Computed values

1. CdS<sub>2</sub>Zn (space group Pmmm, No. 47), superlattice with 3/3 periodicity: PET-MAD-S 1.6 (machine-learned potential) volume 18.2 Å³/atom
2. AgLiTi<sub>2</sub> (space group P4mm, No. 99): WC density of states within about 0.4 eV of the Fermi level 0.626 states/eV per atom
3. GaInSTe, two-dimensional structure, bilayer, one layer rotated by 180°, S directly above Te: PBE+D3(BJ) binding energy of the two layers 0.186 J/m²
4. Si<sub>4</sub>TaTiZr<sub>2</sub> (space group Pm, No. 6), superlattice with 1/1 periodicity: PET-MAD-S 1.6 (machine-learned potential) volume 16.2 Å³/atom
5. S<sub>2</sub>W, two-dimensional structure, 2L, θ = 180°, S-over-hollow registry: PBE+D3(BJ) electron affinity 3.82 eV
6. AlGaNP (space group Pm, No. 6), superlattice with 3/3 periodicity: PET-MAD-S 1.6 (machine-learned potential) formation energy -0.56 eV/atom
7. AlAs<sub>2</sub>GaIn<sub>2</sub>P<sub>2</sub> (space group Pmm2, No. 25), superlattice with 1/1 periodicity: HSE06@PBE theoretical band gap 1.15 eV
8. GeSi (space group I-4m2, No. 119), superlattice with 3/3 periodicity: GFN1-xTB (tight binding) volume 23.1 Å³/atom
9. CNNbZr (space group P4mm, No. 99), superlattice with 2/2 periodicity: PET-OMAD-S (machine-learned potential) shear modulus (Hill average) 145.3 GPa, Young's modulus (Hill average) 364.8 GPa
10. N<sub>6</sub>NbTi<sub>2</sub>WZr<sub>2</sub> (space group P3m1, No. 156), superlattice with 1/1 periodicity: GGA-PBEsol density of states within about 0.4 eV of the Fermi level 0.430 states/eV per atom
11. AlAsB<sub>2</sub>P<sub>2</sub> (space group I-4m2, No. 119): PW91 (remark: doubtful) mean electron effective mass 0.40 m_e
12. Ag<sub>2</sub>AuCuPd<sub>2</sub>Sn<sub>2</sub> (space group Pm, No. 6), superlattice with 2/2 periodicity: GGA-PBEsol mean distance from Cu to its 12 nearest neighbours 2.833 Å, mean distance from Au to its 12 nearest neighbours 2.899 Å
13. Bi<sub>2</sub>Te<sub>3</sub>, two-dimensional structure, bilayer, parallel stacking, Te over Te: HSEsol theoretical band gap 1.15 eV
14. Te<sub>2</sub>W, two-dimensional structure: TPSS electron affinity 3.63 eV
15. CuRu<sub>2</sub> (space group P-3m1, No. 164): GGA-PBEsol density 11.33 g/cm³, mean distance to the nearest neighbour 2.596 Å, lattice constant a 2.652 Å, lattice constant c 6.392 Å, mean distance from Cu to its 12 nearest neighbours 2.652 Å
16. ScSbTe3, sheet, two layers, turned 180°, Te over Sb: DFT-LDA (remark: doubtful) electron affinity 3.50 eV
17. alpha-Mg<sub>3</sub>Sb<sub>2</sub>: HSE06@PBE theoretical band gap 0.65 eV; vs measured: band gap 0.82 eV (α, 298 K)
18. CdCs<sub>2</sub>I<sub>6</sub>Sn (space group P4/m, No. 83): GGA-PBE formation energy -1.09 eV/atom
19. AuCu2 (space group P-3m1): EAM (force field) volume 13.9 Å³/atom
20. Ge<sub>4</sub>NiPdPt<sub>2</sub> (space group Pm, No. 6), superlattice with 1/1 periodicity: GGA-PBE volume 16.1 Å³/atom
21. CoO<sub>2</sub>, two-dimensional structure, bilayer, one layer rotated by 180°, O directly above Co: LDA+U electron affinity 7.55 eV
22. AlAs<sub>2</sub>GaIn<sub>2</sub>Sb<sub>2</sub> (space group Pmm2, No. 25), superlattice with 2/2 periodicity: r2SCAN meta-GGA density 5.207 g/cm³, mean distance to the nearest neighbour 2.606 Å, lattice constant a 4.324 Å, lattice constant b 4.333 Å, lattice constant c 12.25 Å, mean distance from Sb to its 4 nearest neighbours 2.716 Å
23. Al2AsP (space group P-4m2): r2SCAN meta-GGA hole mass (harmonic mean over directions) 0.319 m_e
24. Al4PAs2Sb (space group Amm2): GFN1-xTB (tight binding) volume 22.4 Å³/atom